First-principles data

GeSi3 (space group P-4m2), Ni on Si's site, an ordered alloy, on the 1c site with 4 Si neighbours at a mean 2.36 Å, with the pure elements as reservoirs / hybrid DFT (HSE06) (remark: a hybrid suits this metal reservoir poorly; not checked against measurements) / E$_{form}$ at the VBM (q = +1): 1.92 eV
bare Ir(111), C atom (in C8H20N2Si; bonded to N and 3 C; C-N 1.49 Å, C-C 1.53 Å) of reacted SiH2(NHtBu)2 (split into C8H20N2Si (on Ir) and 2 × H (on Ir)), coverage 0.63 per nm² / RPBE ΔSCF on r2SCAN+rVV10 geometries (remark: its lab check passed, but had no case like this; other products may be lower; a charge-transfer final state, so the main line may lie higher) / C 1s binding energy (referenced to the Fermi level, calibrated to one measured line): 285.75 eV
amorphous mixed oxide of indium, gallium and zinc in the atomic proportions 1:3:6, interstitial H (charge 0; as H on metal; nearest metals Zn at 1.7 Å, Zn at 1.7 Å, Zn at 2.8 Å, Zn at 3.0 Å and Zn at 3.1 Å) / hybrid DFT (HSE06) (remark: not checked against measurements; a learned potential made the glass; the structure isn't a minimum in HSE06) / −U/2 with U = E(q+1) + E(q−1) − 2E(q), positive if this form is never stable, counting only the hydride at -1: 2.27 eV
AlP (space group F$\bar{4}$3m, no. 216), zinc on the aluminum sublattice at the Al-core 30° Shockley partial dislocation, Burgers vector 1/6⟨112⟩, line along ⟨110⟩, glide plane (111), core structure: glide set, with its core atoms paired along the line, one defect per 15.5 Å of line / HSE06 on r2SCAN geometries (remark: the same calculation in r2SCAN missed its lab check in Si; includes the potential of a charged line, which depends on the cell) / E$_b$ to the dislocation, attraction positive, E$_F$ − E$_{VBM}$ = 55% of E$_g$, q = +1 at the core and -1 in the bulk: 1.23 eV / defect–dislocation interaction energy at defect charge q = -1, with attraction counted as positive: -0.02 eV
amorphous In-Zn oxide (In:Zn = 1:3), Zn atom (bonded to 4 O at 1.95 to 1.97 Å), defect-free, quenched sample 6 / LAK on r2SCAN geometries (remark: such values missed their lab check; a learned potential made the glass) / nuclear quadrupole coupling constant C_Q of ⁶⁷Zn: 10.6 MHz
aqueous WO$_2$(OH)-OWO$_2$OH + H$_2$SO$_4$ reaction (W–O cleavage, WO$_3$ cluster model), 1 M pre-complexed etchant, +3 explicit H2O, new metal-ligand bond forms first / r2SCAN-D4/SMD//B3LYP-D4 (remark: this method missed its lab check; includes the metal's uptake of water; the metal may hold too few waters; forms with a further bridge, which can be much lower, were left out) / Gibbs free energy of the reactant complex relative to the separated reactants at 25 °C: -30.5 kJ/mol / ΔG$_{TS1}$ relative to the sum of the isolated reactants (W–O bond making, T = 25 °C): -25.3 kJ/mol / free energy of the second transition state (formation of the W–O bond) relative to the isolated reactants at 25 °C: -24.7 kJ/mol / Gibbs free energy of the second intermediate (bond intact, new non-water ligand on the metal) relative to the separated reactants at 25 °C: -48.0 kJ/mol / relative Gibbs energy of TS3 (W-O scission, 25 °C, separated reactants = 0): -10.0 kJ/mol
gas-phase protolysis of the niobium complex Nb(N(CH$_3$)$_2$)5 by H$_2$O$_2$ to give Nb(N(CH$_3$)$_2$)4(OOH) + HN(CH$_3$)$_2$ / ωB97M-V//ωB97X-D3(BJ) (remark: this method missed its lab check on transition metals' reaction enthalpies) / Δ$_r$H(298 K): -72.6 kJ/mol / reaction Gibbs free energy (T = 100 °C, p = 1 bar): -80.1 kJ/mol / reaction Gibbs free energy (T = 200 °C, p = 1 bar): -81.6 kJ/mol / reaction Gibbs free energy (T = 300 °C, p = 1 bar): -83.0 kJ/mol / reaction Gibbs free energy (T = 400 °C, p = 1 bar): -84.3 kJ/mol
CH$_3$Cl on Al/Ru-terminated RuAl(110) / r2SCAN+rVV10//rev-vdW-DF2 (remark: the same calculation in rev-vdW-DF2 missed its lab check; the slab's lower magnetic state isn't used) / adsorption energy E$_{ads}$ (negative = bound): -0.79 eV / formation energy (gas-phase references: CH$_4$, HCl, H$_2$): 0.15 eV
F$_2$ on fluorinated rutile TiO$_2$(110) (5.2 terminal F and 5.2 bridging F per nm²), coverage 0.87 per nm², reacted: split into 2 × F (on Ti), 1 F-F bond opened / RPBE-D3//r2SCAN+rVV10 (remark: not checked against measurements; depends on the slab's thickness; the surface is metastable, as it has a lower form; other products may be lower) / reactive adsorption energy from the gas (negative if exothermic): -1.65 eV
an extra Ti atom in amorphous Si2N2O, charge +1, mean over cells / DFT (r2SCAN) (remark: a learned potential made the glass; the guest binds to a flaw of the glass in some cells) / total magnetisation at the starting point of the migration path: 1 Bohr magnetons / shortest interatomic distance to Ti in the initial state of migration: 1.82 Å / distortion energy of the amorphous matrix in the initial state of migration: 6.19 eV
rutile SnO2 (space group P42/mnm), Mo on Sn's site, charge 0, spin 1, about C2h symmetry, nucleus: Sn with 6 O at 2.06 to 2.09 Å, 3.72 Å from the atom with the most spin, mean of 4 alike / DD-PBE0 on HSE06 geometries (remark: the isotropic part lacks core polarization) / isotropic ¹¹⁹Sn hyperfine coupling constant A$_{iso}$: -102 MHz / anisotropic part (A∥ − a)/2 of the ¹¹⁹Sn hyperfine interaction: -3.53 MHz
Al$_2$O$_3$ on (001)-oriented Ge, Al atom (bonded to 5 O at 1.76 to 2.08 Å; 3.6 Å from the defect's centre; 4.5 Å into the amorphous Al2O3 from the interface) at an O vacancy (charge +2; 3.5 Å into the amorphous Al2O3 from the interface) in a stack / r2SCAN ΔSCF on HSE06 geometries (remark: atoms' shifts narrowly missed their lab check; one small model of the interface; includes a wider rearrangement of the stack; the frozen core made Al's shifts 12% off in test molecules) / Al 2p binding energy shift relative to the average inside the defect-free amorphous Al$_2$O$_3$: 1.10 eV
amorphous mixed oxide of indium, gallium and zinc in the atomic proportions 10:1:1, O atom (bonded to 3 In; 2.80 Å from the defect) at an O vacancy holding one H (charge -1; as H on metal; the missing O was bonded to 4 In; nearest metals In at 2.0 Å, In at 2.4 Å, Zn at 2.6 Å, In at 2.8 Å and In at 2.8 Å) / LAK on r2SCAN geometries (remark: such values missed their lab check; a learned potential made the glass; it may ionize in a larger cell; metals trap two of the electrons, and in HSE06 such forms are almost never as stable as charge +1; includes a lasting rearrangement of the glass) / NQCC C_Q for ¹⁷O: 3.37 MHz
AlGa$_3$P$_4$ (space group P$\bar{4}$3m, no. 215), Ca atom occupying an Al lattice site (Ca$_\text{Al}$), ordered alloy / DFT (r2SCAN) / nearest-neighbor Ca-P distance (charge state 0): 2.67 Å / Ca displacement from the ideal lattice site, charge state 0: 0.32 Å / nearest-neighbor Ca-P distance (charge state -1): 2.66 Å / Ca displacement from the ideal lattice site, charge state -1: 0.04 Å
AlN(10-10), with one F on each top Al and one H on each top N, recoil ejection of F from the surface, kick along the outward normal to the F atom, which has 1 F-Al bond to the surface and is outermost, 0.93 nm² cell at 0 K / DFT (r2SCAN) / F–Al internuclear separation for the bond holding it to the surface before the recoil is applied: 1.67 Å / Bader partial charge on the recoil fluorine atom before it is kicked: -0.85 e / average Bader charge on the bonded Al neighbours prior to recoil: 2.43 e
alpha-Al2O3 (space group R-3c), Cl on O's site, charge +1 / r2SCAN + T-matrix (remark: not checked against measurements; the defect's scattering is probably a little low; a charged defect's resonance can depend on the cell's size) / f$_{res}$,min from the phonon scattering phase shifts, sharp or broad resonance: 6.1 THz
amorphous mixed oxide of indium, gallium and zinc in the atomic proportions 3:2:1, O atom (bonded to 2 In and 1 Ga; 2.18 Å from the defect) at interstitial H (charge -1; as a hydroxyl; nearest metals Ga at 2.5 Å, In at 2.6 Å, Zn at 2.6 Å, Zn at 3.0 Å and In at 3.1 Å) / HSE06 on r2SCAN geometries (remark: such values missed their lab check; a learned potential made the glass; it may ionize in a larger cell; metals trap two of the electrons, and in HSE06 such forms are almost never as stable as charge +1; includes a lasting rearrangement of the glass) / NQCC C_Q for ¹⁷O: 5.02 MHz
Mn on the Co site at the Σ3 (112)[1$\bar{1}$0] symmetric tilt GB in CaF₂-type CoSi$_2$, solute coverage 0.96 atoms/nm² / DFT (r2SCAN) (remark: not checked against measurements) / minimum E$_{seg}$ with respect to an equivalent bulk CoSi$_2$ site (negative if bound): -0.72 eV
α-cristobalite SiO2(101) with 4.9 single silanols per nm², band of the rock of CH2 bonded to C and Si (mixed with the antisymmetric Si-O stretch of O bonded to C and Si; one mode per cell) at the reacting site after the step O-H* + Si(nPr)(OMe)3 → O-Si(nPr)(OMe)2* + MeOH, 1.6 nm² cell / rev-vdW-DF2 (remark: not checked against measurements; the product may have lower forms; less sure, as it couples to atoms that were held) / IR band intensity per simulation cell (electric field along the surface normal): 0.9 km/mol
Al$_3$Os$_2$ (space group I4/mmm, no. 139), freestanding 3.09 nm (101) film, 51-layer slab, Al-terminated on both sides, outermost Al–Al interlayer spacing 0.59 Å before relaxation, transport along [010] at 300 K / DFT (r2SCAN) (remark: not checked against measurements; magnetic here, unlike the bulk, perhaps spuriously; functionals differ widely on its moments) / ballistic conductance per width G/W at -0.2 eV relative to the Fermi level: 26.3 G₀/nm / ballistic conductance per width G/W at -0.1 eV relative to the Fermi level: 20.7 G₀/nm / ballistic conductance per width G/W at +0.1 eV relative to the Fermi level: 18.3 G₀/nm / ballistic conductance per width G/W at +0.2 eV relative to the Fermi level: 18.0 G₀/nm
m-ZrO$_2$, N–Y complex (N$_\text{O}$–Y$_\text{Zr}$), charge +3, spin 1/2, on the O site with 3 Zr at a mean 2.09 Å, about C1 symmetry, nucleus: O with 4 Zr at 2.13 to 2.27 Å, 2.56 Å from the atom with the most spin / PBEsol on HSE06 geometries / a$_{iso}$(¹⁷O): -8.97 MHz / A$_{dip}$(¹⁷O) (A∥ = A$_{iso}$ + 2A_dip): -3.57 MHz / eQV_zz/h at the ¹⁷O nucleus: -1.05 MHz / Voronoi atomic spin population ρ: 0.022 electrons
vacant O site near the interface of SiO$_2$ on both polar faces of Al$_{0.25}$Ga$_{0.75}$N, 1.8 Å from interface 2 into the amorphous SiO$_2$, N-polar (000$\bar{1}$) Al$_{0.25}$Ga$_{0.75}$N/SiO$_2$ interface, site with 1 Ga + 1 Si neighbours / DFT (r2SCAN) (remark: one site in one model; a metastable level in HSE06; the defect moves or rebonds away from this site; not converged with the cell's size; the same calculation in HSE06 missed its lab check) / defect transition level (+2/+1) above E$_V$ of Al$_{0.25}$Ga$_{0.75}$N: 2.39 eV / defect transition level (+1/0) above E$_V$ of Al$_{0.25}$Ga$_{0.75}$N: 0.80 eV
Al$_2$Cu (space group I4/mcm, no. 140), defect pair of interstitial oxygen and off-center chlorine substituting for aluminum, θ-phase supercell with 96 sites, d(Cl–O) = 4.26 Å, no host neighbors in common, Cl–Al CN = 3, O–Al CN = 4 / DFT (r2SCAN) (remark: not checked against measurements; the lone Cl has another site of nearly the same energy; may include binding to the vacancy beside Cl) / E$_b$ (positive if bound): 0.189 eV
amorphous gallium-zinc oxide (1:1 Ga:Zn), O atom (neighbours Zn at 1.98 Å (which has 4 O), Zn at 1.98 Å (4 O), Zn at 2.01 Å (4 O), Zn at 2.03 Å (4 O); 2.69 Å from the defect) at an O vacancy (charge +2; the missing O was bonded to 1 Ga and 2 Zn; nearest metals Zn at 1.9 Å, Ga at 2.4 Å, Zn at 2.4 Å, Ga at 2.7 Å and Zn at 2.8 Å) / LAK on r2SCAN geometries (remark: such values missed their lab check; a learned potential made the glass) / NQCC C_Q for ¹⁷O: -2.17 MHz / quadrupolar asymmetry: 0.72